Relaxed structures from a DFT study of these cases:
- atomic N on the Mo/Si-terminated tetragonal MoSi2(110) surface; 1.9 N atoms/nm²
- subsurface interstitial N under the Mo/Si-terminated tetragonal MoSi2(110) surface; 1.9 N atoms/nm²

They can include metastable forms, forms that only their symmetry keeps from distorting, and reference structures, such as a clean host or a free molecule. Many lattices were held, and may come from another functional. Learned potentials proposed many of the starting structures, and made any amorphous part.

A slab (18 Mo, 1 N and 36 Si atoms), relaxed in rev-vdW-DF2 with the first 18 atoms held:
55
Lattice="7.8727 0 0 -3.9298 6.8142 0 0 0 24.9" pbc="T T F"
Si -0.647 1.121 5.5
Mo 1.969 1.136 5.5
Si 4.585 1.15 5.5
Mo -1.965 3.407 5.5
Si 0.651 3.421 5.5
Si 3.292 3.393 5.5
Si -3.283 5.693 5.5
Si -0.642 5.664 5.5
Mo 1.974 5.678 5.5
Mo 0 0 7.773
Si 2.616 0.014 7.773
Si -1.318 2.286 7.773
Si 1.322 2.257 7.773
Mo 3.938 2.271 7.773
Si -2.612 4.529 7.773
Mo 0.004 4.543 7.773
Si 2.62 4.557 7.773
Si 1.327 6.8 7.773
Si -0.649 1.125 10.049
Mo 1.969 1.136 10.038
Si 4.588 1.147 10.049
Mo -1.964 3.407 10.038
Si 0.652 3.418 10.047
Si 3.29 3.396 10.049
Si -3.281 5.69 10.048
Si -0.644 5.668 10.047
Mo 1.973 5.678 10.038
Si 2.619 0.01 12.318
Mo 7.871 0 12.309
Si -1.316 2.281 12.324
Si 1.32 2.262 12.318
Mo 3.94 2.272 12.309
Mo 0.004 4.543 12.309
Si 5.255 4.533 12.319
Si 2.626 4.552 12.319
Si 1.325 6.805 12.324
Si -0.637 1.124 14.603
Mo 1.969 1.136 14.558
Si 4.576 1.148 14.603
Si 0.666 3.423 14.594
Si 3.288 3.401 14.624
Mo 5.906 3.4 14.572
Si -0.657 5.663 14.595
Mo 1.976 5.686 14.572
Si 4.593 5.685 14.624
Mo 0.004 4.543 16.738
Mo 7.847 0.033 16.771
Mo 3.964 2.239 16.771
Si -1.171 2.431 16.843
Si 1.181 6.655 16.843
Si 2.56 0.013 16.873
Si 1.378 2.26 16.872
Si 2.602 4.532 16.909
Si -2.593 4.554 16.909
N 5.906 1.136 17.688

A slab (18 Mo, 1 N and 36 Si atoms), relaxed in rev-vdW-DF2 with the first 18 atoms held:
55
Lattice="7.8727 0 0 -3.9298 6.8142 0 0 0 24.9" pbc="T T F"
Si -0.647 1.121 5.5
Mo 1.969 1.136 5.5
Si 4.585 1.15 5.5
Mo -1.965 3.407 5.5
Si 0.651 3.421 5.5
Si 3.292 3.393 5.5
Si -3.283 5.693 5.5
Si -0.642 5.664 5.5
Mo 1.974 5.678 5.5
Mo 0 0 7.773
Si 2.616 0.014 7.773
Si -1.318 2.286 7.773
Si 1.322 2.257 7.773
Mo 3.938 2.271 7.773
Si -2.612 4.529 7.773
Mo 0.004 4.543 7.773
Si 2.62 4.557 7.773
Si 1.327 6.8 7.773
Mo 1.967 1.136 10.037
Si 7.223 1.123 10.043
Mo -1.964 3.405 10.035
Si 0.652 3.424 10.046
Si 3.289 3.394 10.045
Si -3.279 5.688 10.046
Si -0.645 5.672 10.05
Mo 1.976 5.679 10.042
Si 4.585 1.149 10.056
Si 2.628 0.015 12.336
Si 1.298 2.272 12.283
Mo 3.944 2.278 12.305
Si 6.554 2.279 12.326
Si -2.597 4.517 12.312
Mo -0.011 4.549 12.31
Si 2.625 4.548 12.32
Mo -3.918 6.797 12.317
Si 1.323 6.805 12.33
Mo 1.971 1.284 14.498
Si 4.518 5.536 14.524
Si 4.567 1.114 14.634
Si 7.203 1.124 14.56
Mo 5.895 3.344 14.609
Si 0.663 3.429 14.62
Mo 1.999 5.681 14.561
Si 3.297 3.376 14.669
Si -0.616 5.584 14.677
N -2.108 6.398 15.581
Mo 0.07 0.029 16.703
Mo 3.931 2.173 16.804
Mo 0.063 4.477 16.814
Si 6.601 2.181 16.928
Si 1.375 2.293 16.915
Si 2.694 4.569 16.916
Si 1.361 6.708 16.918
Si 5.355 4.241 17.174
Si -1.298 6.72 17.24

A slab (18 Mo, 1 N and 36 Si atoms), relaxed in rev-vdW-DF2 with the first 18 atoms held:
55
Lattice="7.8727 0 0 -3.9298 6.8142 0 0 0 24.9" pbc="T T F"
Si -0.647 1.121 5.5
Mo 1.969 1.136 5.5
Si 4.585 1.15 5.5
Mo -1.965 3.407 5.5
Si 0.651 3.421 5.5
Si 3.292 3.393 5.5
Si -3.283 5.693 5.5
Si -0.642 5.664 5.5
Mo 1.974 5.678 5.5
Mo 0 0 7.773
Si 2.616 0.014 7.773
Si -1.318 2.286 7.773
Si 1.322 2.257 7.773
Mo 3.938 2.271 7.773
Si -2.612 4.529 7.773
Mo 0.004 4.543 7.773
Si 2.62 4.557 7.773
Si 1.327 6.8 7.773
Mo 1.969 1.132 10.042
Si 4.592 1.144 10.045
Si 7.222 1.123 10.044
Mo -1.962 3.409 10.041
Si 0.65 3.424 10.048
Si 3.293 3.397 10.042
Si -0.642 5.665 10.043
Mo 1.973 5.679 10.039
Si 4.589 5.691 10.052
Si 2.619 0.006 12.325
Si -1.313 2.281 12.315
Si 1.329 2.253 12.283
Mo 3.949 2.27 12.303
Si -2.607 4.539 12.324
Mo 0.009 4.547 12.326
Si 2.617 4.556 12.313
Si 1.32 6.798 12.344
Mo 3.928 6.809 12.319
Mo 1.964 1.146 14.534
Si 0.662 3.352 14.501
Si 3.356 3.389 14.538
Si 4.586 1.146 14.61
Si 7.2 1.137 14.647
Mo -1.93 3.42 14.57
Mo 1.94 5.685 14.619
Si 4.559 5.729 14.601
Si -0.701 5.698 14.677
N 1.206 4.072 16.155
Mo 3.917 2.352 16.718
Mo 7.847 0.023 16.78
Si 5.109 4.552 16.77
Si 2.599 0.181 16.893
Si 1.404 2.215 16.915
Si 6.476 2.402 16.936
Si 5.243 0.153 16.974
Si 2.722 4.572 17.114
Mo -0.368 4.807 17.072

A slab (18 Mo, 1 N and 36 Si atoms), relaxed in rev-vdW-DF2 with the first 18 atoms held:
55
Lattice="7.8727 0 0 -3.9298 6.8142 0 0 0 24.9" pbc="T T F"
Si -0.647 1.121 5.5
Mo 1.969 1.136 5.5
Si 4.585 1.15 5.5
Mo -1.965 3.407 5.5
Si 0.651 3.421 5.5
Si 3.292 3.393 5.5
Si -3.283 5.693 5.5
Si -0.642 5.664 5.5
Mo 1.974 5.678 5.5
Mo 0 0 7.773
Si 2.616 0.014 7.773
Si -1.318 2.286 7.773
Si 1.322 2.257 7.773
Mo 3.938 2.271 7.773
Si -2.612 4.529 7.773
Mo 0.004 4.543 7.773
Si 2.62 4.557 7.773
Si 1.327 6.8 7.773
Mo 1.968 1.133 10.037
Si 4.587 1.147 10.05
Si 3.286 3.396 10.04
Mo 5.909 3.403 10.036
Si -3.28 5.688 10.05
Si -0.641 5.667 10.045
Mo 1.978 5.679 10.036
Si -0.646 1.123 10.057
Si 0.653 3.417 10.053
Si 5.257 0.006 12.314
Si -1.307 2.276 12.33
Si 1.304 2.279 12.334
Mo 3.918 2.268 12.306
Si -2.615 4.535 12.293
Si 2.623 4.54 12.323
Mo 0.022 4.556 12.308
Mo -3.925 6.813 12.296
Si -1.304 6.809 12.307
N -0.123 0.287 14.55
Si 4.463 1.112 14.544
Mo -1.982 3.444 14.5
Mo 1.946 1.11 14.565
Si 0.643 3.403 14.634
Si 3.267 3.38 14.621
Si -0.608 5.651 14.631
Mo 2.008 5.689 14.572
Si -3.167 5.533 14.666
Si 6.655 1.407 15.334
Mo 3.976 2.244 16.747
Mo -3.882 6.767 16.739
Mo 0.038 4.544 16.775
Si 2.652 0.021 16.949
Si 1.361 2.226 16.925
Si -2.573 4.477 16.93
Si 2.64 4.521 16.928
Si 1.359 6.731 17.054
Si -1.325 2.418 17.596

A slab (18 Mo, 1 N and 36 Si atoms), relaxed in rev-vdW-DF2 with the first 18 atoms held:
55
Lattice="7.8727 0 0 -3.9298 6.8142 0 0 0 24.9" pbc="T T F"
Si -0.647 1.121 5.5
Mo 1.969 1.136 5.5
Si 4.585 1.15 5.5
Mo -1.965 3.407 5.5
Si 0.651 3.421 5.5
Si 3.292 3.393 5.5
Si -3.283 5.693 5.5
Si -0.642 5.664 5.5
Mo 1.974 5.678 5.5
Mo 0 0 7.773
Si 2.616 0.014 7.773
Si -1.318 2.286 7.773
Si 1.322 2.257 7.773
Mo 3.938 2.271 7.773
Si -2.612 4.529 7.773
Mo 0.004 4.543 7.773
Si 2.62 4.557 7.773
Si 1.327 6.8 7.773
Mo 1.969 1.136 10.03
Si 0.654 3.416 10.017
Si -0.645 5.669 10.017
Si 7.218 1.118 10.054
Si 4.594 1.154 10.054
Si 3.299 3.398 10.054
Mo 5.906 3.406 10.057
Mo 1.976 5.68 10.057
Si 4.582 5.687 10.054
Si 2.601 0.041 12.243
Si 1.338 2.23 12.243
Si 5.254 0.001 12.346
Si 6.557 2.27 12.346
Mo 0.005 4.543 12.257
Si 2.633 4.547 12.346
Si 5.249 4.538 12.346
Mo 3.949 2.278 12.357
Mo 3.932 6.808 12.357
Si 0.732 3.281 14.351
Si -0.723 5.805 14.351
Mo 1.969 1.136 14.628
Mo -1.912 3.438 14.632
Mo 1.921 5.648 14.631
Si 7.207 1.111 14.708
Si 4.605 1.16 14.708
Si 3.311 3.404 14.708
Si 4.571 5.681 14.708
N 0.005 4.543 15.376
Mo 3.951 2.278 16.821
Mo 3.93 6.807 16.821
Si 5.282 0.02 17.065
Si 2.592 0.056 17.102
Si 1.347 2.215 17.104
Si 6.529 2.25 17.065
Si 5.217 4.523 17.065
Si 2.663 4.562 17.066
Mo 0.003 4.541 17.264

A slab (18 Mo, 1 N and 36 Si atoms), relaxed in rev-vdW-DF2 with the first 18 atoms held:
55
Lattice="7.8727 0 0 -3.9298 6.8142 0 0 0 24.9" pbc="T T F"
Si -0.647 1.121 5.5
Mo 1.969 1.136 5.5
Si 4.585 1.15 5.5
Mo -1.965 3.407 5.5
Si 0.651 3.421 5.5
Si 3.292 3.393 5.5
Si -3.283 5.693 5.5
Si -0.642 5.664 5.5
Mo 1.974 5.678 5.5
Mo 0 0 7.773
Si 2.616 0.014 7.773
Si -1.318 2.286 7.773
Si 1.322 2.257 7.773
Mo 3.938 2.271 7.773
Si -2.612 4.529 7.773
Mo 0.004 4.543 7.773
Si 2.62 4.557 7.773
Si 1.327 6.8 7.773
Si -0.647 1.124 10.05
Mo 1.969 1.136 10.04
Si 4.588 1.148 10.047
Si 3.29 3.394 10.05
Mo 5.907 3.406 10.041
Si -0.643 5.666 10.042
Mo 1.976 5.679 10.041
Si 4.59 5.69 10.047
Si 0.653 3.418 10.05
Mo 0.012 0.004 12.315
Si 2.621 0.005 12.295
Si -1.315 2.283 12.32
Si 1.326 2.251 12.33
Mo 3.929 2.263 12.314
Mo 0.002 4.547 12.308
Si 5.255 4.535 12.326
Si 2.621 4.553 12.319
Si 1.324 6.809 12.326
Mo -1.964 3.416 14.548
Mo 1.966 5.683 14.548
Si 4.581 1.148 14.626
Si 7.182 1.139 14.605
Si 0.654 3.416 14.559
Si 3.299 3.44 14.605
Si -3.279 5.695 14.626
Si -0.637 5.655 14.604
Mo 1.942 1.183 14.668
N 1.364 2.189 16.48
Mo 0.09 0.129 16.745
Mo 3.781 2.258 16.744
Mo 0.067 4.435 16.736
Si 5.257 4.474 16.906
Si -1.204 6.638 16.881
Si 1.376 6.777 16.906
Si 6.428 2.295 16.967
Si 2.676 4.672 16.967
Si 1.674 1.647 18.167

A slab (18 Mo, 1 N and 36 Si atoms), relaxed in rev-vdW-DF2 with the first 18 atoms held:
55
Lattice="7.8727 0 0 -3.9298 6.8142 0 0 0 24.9" pbc="T T F"
Si -0.647 1.121 5.5
Mo 1.969 1.136 5.5
Si 4.585 1.15 5.5
Mo -1.965 3.407 5.5
Si 0.651 3.421 5.5
Si 3.292 3.393 5.5
Si -3.283 5.693 5.5
Si -0.642 5.664 5.5
Mo 1.974 5.678 5.5
Mo 0 0 7.773
Si 2.616 0.014 7.773
Si -1.318 2.286 7.773
Si 1.322 2.257 7.773
Mo 3.938 2.271 7.773
Si -2.612 4.529 7.773
Mo 0.004 4.543 7.773
Si 2.62 4.557 7.773
Si 1.327 6.8 7.773
Mo 1.966 1.134 10.042
Si 4.604 1.118 10.012
Mo -1.961 3.409 10.042
Si 3.274 3.424 10.012
Si -0.646 1.124 10.059
Si 0.65 3.419 10.059
Si -3.281 5.693 10.059
Si -0.645 5.664 10.059
Mo 1.974 5.678 10.051
Mo 3.938 2.271 12.145
Si -1.299 2.262 12.332
Si 1.303 2.281 12.332
Si -2.622 4.557 12.332
Si -1.303 6.8 12.332
Mo 0.022 0.013 12.353
Mo -0.018 4.53 12.353
Si 2.626 4.547 12.363
Si 1.321 6.81 12.363
N 3.939 2.272 14.116
Mo 2.017 1.163 14.622
Mo 5.86 3.38 14.622
Si -0.633 1.129 14.655
Si 0.638 3.414 14.655
Si -3.27 5.701 14.655
Si -0.656 5.656 14.655
Mo 1.974 5.679 14.652
Si 4.665 1.012 15.144
Si 3.212 3.532 15.145
Mo 0.04 0.023 16.803
Mo -0.034 4.521 16.803
Si -1.294 2.29 16.995
Si 1.299 2.253 16.994
Si -2.595 4.547 16.993
Si -1.329 6.81 16.994
Mo 3.939 2.271 17.152
Si 2.576 4.635 17.3
Si 1.371 6.724 17.299

A slab (18 Mo, 1 N and 36 Si atoms), relaxed in rev-vdW-DF2 with the first 18 atoms held:
55
Lattice="7.8727 0 0 -3.9298 6.8142 0 0 0 24.9" pbc="T T F"
Si -0.647 1.121 5.5
Mo 1.969 1.136 5.5
Si 4.585 1.15 5.5
Mo -1.965 3.407 5.5
Si 0.651 3.421 5.5
Si 3.292 3.393 5.5
Si -3.283 5.693 5.5
Si -0.642 5.664 5.5
Mo 1.974 5.678 5.5
Mo 0 0 7.773
Si 2.616 0.014 7.773
Si -1.318 2.286 7.773
Si 1.322 2.257 7.773
Mo 3.938 2.271 7.773
Si -2.612 4.529 7.773
Mo 0.004 4.543 7.773
Si 2.62 4.557 7.773
Si 1.327 6.8 7.773
Si 4.584 1.142 10.04
Mo -1.956 3.409 10.036
Si 3.279 3.414 10.032
Si -3.28 5.695 10.048
Si -0.627 5.661 10.036
Mo 1.978 5.674 10.016
Si -0.644 1.129 10.059
Mo 1.969 1.131 10.06
Si 0.645 3.417 10.065
Mo 3.965 2.384 12.209
Mo 0.02 0.008 12.337
Si 6.535 2.271 12.349
Si 2.603 4.535 12.339
Mo -0.032 4.551 12.338
Si -1.349 6.713 12.256
Si 1.403 6.768 12.263
Si 1.281 2.294 12.368
Si 5.227 4.536 12.351
N 3.307 0.92 13.504
Si 7.117 1.09 14.649
Mo 5.784 3.339 14.592
Si 3.192 3.401 14.649
Mo 1.883 5.665 14.596
Si 4.514 5.654 14.641
Si 4.587 1.056 14.731
Si 0.563 3.374 14.687
Mo 1.733 1.121 14.79
Si -0.753 5.516 14.752
Mo 3.825 2.221 16.774
Mo 3.836 6.755 16.822
Si 6.421 2.238 16.931
Si 5.162 4.444 16.906
Mo -0.097 4.469 16.861
Si 2.509 4.509 16.909
Si 1.237 6.703 16.962
Si -1.425 6.793 17.004
Si 1.208 2.202 17.055

A slab (18 Mo, 1 N and 36 Si atoms), relaxed in rev-vdW-DF2 with the first 18 atoms held:
55
Lattice="7.8727 0 0 -3.9298 6.8142 0 0 0 24.9" pbc="T T F"
Si -0.647 1.121 5.5
Mo 1.969 1.136 5.5
Si 4.585 1.15 5.5
Mo -1.965 3.407 5.5
Si 0.651 3.421 5.5
Si 3.292 3.393 5.5
Si -3.283 5.693 5.5
Si -0.642 5.664 5.5
Mo 1.974 5.678 5.5
Mo 0 0 7.773
Si 2.616 0.014 7.773
Si -1.318 2.286 7.773
Si 1.322 2.257 7.773
Mo 3.938 2.271 7.773
Si -2.612 4.529 7.773
Mo 0.004 4.543 7.773
Si 2.62 4.557 7.773
Si 1.327 6.8 7.773
Si -0.634 1.099 9.974
Mo -1.965 3.407 9.989
Si -3.296 5.715 9.974
Mo 1.974 1.139 10.088
Si 4.583 1.136 10.072
Si 0.664 3.416 10.072
Si 3.279 3.398 10.072
Si -0.64 5.678 10.072
Mo 1.968 5.675 10.088
Si -1.244 2.157 12.092
Si -2.686 4.657 12.092
Mo 0 0 12.392
Si 2.631 0.014 12.429
Si 1.33 2.27 12.429
Mo 3.953 2.28 12.358
Mo -0.01 4.534 12.358
Si 2.613 4.543 12.429
Si 1.311 6.8 12.429
N -1.965 3.407 13.099
Mo 1.996 1.151 14.66
Mo 1.947 5.663 14.66
Si -0.657 1.14 14.778
Si 4.582 1.122 14.773
Si 0.677 3.41 14.773
Si 3.266 3.404 14.773
Si -3.272 5.674 14.778
Si -0.639 5.692 14.773
Mo -1.965 3.407 15.085
Mo 0 0 16.884
Mo 3.928 2.265 16.919
Mo 0.015 4.549 16.919
Si 2.603 0.036 17.026
Si 1.335 2.234 17.026
Si 2.608 4.58 17.026
Si 1.341 6.778 17.026
Si -1.294 2.245 17.264
Si -2.634 4.569 17.265

A slab (18 Mo, 1 N and 36 Si atoms), relaxed in rev-vdW-DF2 with the first 18 atoms held:
55
Lattice="7.8727 0 0 -3.9298 6.8142 0 0 0 24.9" pbc="T T F"
Si -0.647 1.121 5.5
Mo 1.969 1.136 5.5
Si 4.585 1.15 5.5
Mo -1.965 3.407 5.5
Si 0.651 3.421 5.5
Si 3.292 3.393 5.5
Si -3.283 5.693 5.5
Si -0.642 5.664 5.5
Mo 1.974 5.678 5.5
Mo 0 0 7.773
Si 2.616 0.014 7.773
Si -1.318 2.286 7.773
Si 1.322 2.257 7.773
Mo 3.938 2.271 7.773
Si -2.612 4.529 7.773
Mo 0.004 4.543 7.773
Si 2.62 4.557 7.773
Si 1.327 6.8 7.773
Mo 1.969 1.136 10.035
Mo -1.964 3.407 10.037
Si 0.653 3.417 10.047
Si -0.645 5.668 10.047
Mo 1.973 5.678 10.038
Si -0.648 1.124 10.051
Si 4.587 1.147 10.05
Si 3.291 3.395 10.051
Si -3.282 5.69 10.051
Mo 0 0 12.31
Si 2.617 0.013 12.319
Si 1.321 2.259 12.319
Mo 3.938 2.271 12.31
Si 6.557 2.278 12.324
Mo 0.004 4.543 12.301
Si 5.256 4.535 12.324
Si 2.626 4.551 12.324
Si 1.324 6.808 12.324
Mo 1.968 1.135 14.58
Si 7.221 1.12 14.624
Si 4.589 1.151 14.623
Mo -1.959 3.41 14.562
Si 0.646 3.43 14.578
Si 3.296 3.396 14.623
Si -0.637 5.654 14.578
Mo 1.967 5.675 14.561
Si 4.585 5.689 14.624
Mo 0.032 0.018 16.784
Mo 3.91 2.255 16.782
Mo 0.006 4.544 16.771
Si 1.281 2.337 16.858
Si 6.529 2.299 16.875
Si 5.261 4.5 16.875
Si 2.625 4.589 16.875
Si -1.267 6.753 16.857
Si 1.356 6.788 16.874
N 1.933 1.116 17.971

A slab (18 Mo, 1 N and 36 Si atoms), relaxed in rev-vdW-DF2 with the first 18 atoms held:
55
Lattice="7.8727 0 0 -3.9298 6.8142 0 0 0 24.9" pbc="T T F"
Si -0.647 1.121 5.5
Mo 1.969 1.136 5.5
Si 4.585 1.15 5.5
Mo -1.965 3.407 5.5
Si 0.651 3.421 5.5
Si 3.292 3.393 5.5
Si -3.283 5.693 5.5
Si -0.642 5.664 5.5
Mo 1.974 5.678 5.5
Mo 0 0 7.773
Si 2.616 0.014 7.773
Si -1.318 2.286 7.773
Si 1.322 2.257 7.773
Mo 3.938 2.271 7.773
Si -2.612 4.529 7.773
Mo 0.004 4.543 7.773
Si 2.62 4.557 7.773
Si 1.327 6.8 7.773
Si -0.648 1.125 10.047
Mo 1.973 1.136 10.041
Si 4.587 1.145 10.042
Si 0.652 3.419 10.048
Si 3.291 3.395 10.044
Mo 5.907 3.407 10.043
Si -0.645 5.666 10.05
Mo 1.972 5.677 10.039
Si -3.28 5.69 10.051
Mo -0.002 0.004 12.306
Si 2.621 0.003 12.323
Si -1.314 2.281 12.322
Si 1.314 2.262 12.319
Mo 3.945 2.273 12.312
Si -2.606 4.525 12.334
Mo -0.002 4.537 12.318
Si 2.622 4.559 12.303
Si 1.324 6.807 12.319
Si 3.231 3.392 14.547
Si -0.642 1.133 14.63
Mo 1.965 1.119 14.554
Si 4.603 1.154 14.599
Si 0.649 3.412 14.629
Si -0.633 5.673 14.639
Mo 1.983 5.694 14.55
Si 4.581 5.679 14.559
Mo -1.978 3.459 14.669
N 4.986 4.357 16.532
Mo 4.008 2.394 16.668
Mo 4.015 6.68 16.748
Mo 0.036 4.561 16.791
Si 2.747 0.158 16.867
Si 1.369 2.228 16.873
Si 2.558 4.541 16.866
Si 1.395 6.8 16.895
Si -1.237 2.201 16.964
Si -2.197 5.076 18
